crystal  space group  case  theory  remark  result
bare GaN(10-10) surface  -  surface Ga atom (bonded to 3 N, and to F of the adsorbate; 0.1 Å below the adsorbate-free surface's top heavy atom; Ga-N 1.89 to 1.94 Å, Ga-adsorbate F 1.92 Å) beside intact adsorbed SiF4, at a coverage of 1.01/nm²  r2SCAN ΔSCF on r2SCAN+rVV10 geometries  its lab check passed, but had no case like this; partly dissociated, with a bond stretched by over 18%  Ga 2p3/2 binding energy shift relative to the substrate peak 1.12 eV; initial-state term of ΔEB(Ga 2p3/2) relative to the substrate line 0.73 eV; final-state term of ΔEB(Ga 2p3/2) relative to the substrate peak 0.39 eV
Ni(acac)2 adsorbed on Al/Ni-terminated NiAl(110) precovered with 4.9 C2H5 per nm²  -  1.64 nm² cell, acac: acetylacetonate  rev-vdW-DF2  -  q_Bader(ads) 0.00 e; adsorption-induced work function change -0.01 eV; upper end of the adsorbate's harmonic vibrational spectrum 3124 cm-1
Pca2_1 ZrO2 (100) slab in vacuum (6 cation layers)  -  clean 1×2 slab, polar direction c, 1 V_O and 1 substitutional Ca on Zr sites per 51 Å² cell, dopants in cation layer 1 (surface)  one-shot HSE06 on r2SCAN+rVV10 orbitals and geometries  the same calculation in r2SCAN+rVV10 missed its lab check; the doped film is only metastable; the doped film is only metastable with the dopants in the middle; includes a rearrangement of a face with the dopants in the middle  Ca segregation energy relative to the film centre, negative when favourable -1.143 eV per Ca
clean β-Si3N4(0001) surface  -  surface Si atom (bonded to 3 N, and to O of the adsorbate; 0.2 Å below the adsorbate-free surface's top heavy atom) beside intact adsorbed N2O, at a coverage of 0.67/nm²  r2SCAN+rVV10  the surface is metastable, as it has a lower form  shortest Si-N bond distance 1.72 angstrom; maximum bond distance r_max(Si–N) 1.76 angstrom; Si–O(ads) bond length 1.69 angstrom
reaction Ir(Cp)* → Ir* + (Cp)* on Ir(100)  -  -  rev-vdW-DF2  this method puts whole depositions too far uphill  ΔE_rxn (species adsorbed separately) -0.16 eV
ordered Hf0.5Zr0.5O2  Pc  La on the Hf site neighboring interstitial H (La_Hf–H_i), polar orthorhombic phase, Hf and Zr in alternate (001) planes, charge +1, spin 1/2, about C1 symmetry, nucleus: O with 1 O at 2.07 Å, 2 Hf at 2.20 to 2.25 Å and 2 Zr at 2.20 to 2.35 Å, 2.07 Å from the atom with the most spin  HSE06  a lower, rearranged state exists  principal component of A(¹⁷O) with the smallest absolute value -5.10 MHz; intermediate-magnitude principal value of the ¹⁷O hyperfine tensor -5.50 MHz; ¹⁷O HFC principal value Aii (greatest in magnitude) -205 MHz; core-polarization contribution to the ¹⁷O isotropic hyperfine coupling constant 57.2 MHz
bare Ta(110)  -  ordered monolayer of the alcohol C12H26O (R-OH → RO* + ½ H2, R = dodecyl), 3.72 molecules per nm², 2 per cell  optB88-vdW on rev-vdW-DF2 geometries  not checked against measurements  energy change per molecule on reaction of the gas with the uncoated surface (negative if energy is released) -3.58 eV
amorphous InGaO_x (In/Ga = 1/1)  -  In atom (bonded to 4 O; 3.78 Å from the defect) at an O vacancy holding two H (charge 0; as two H on metals; the missing O was bonded to 3 In and 1 Ga; nearest metals In at 1.9 Å, In at 2.1 Å, Ga at 2.4 Å, In at 2.5 Å and In at 3.9 Å)  r2SCAN  not checked against measurements; a learned potential made the glass; with the core hole its sign may differ  initial-state contribution to the In 1s binding energy shift from the average over In atoms in the defect-free film 0.39 eV; defect-induced initial-state shift in the In 1s binding energy of the same atom 0.33 eV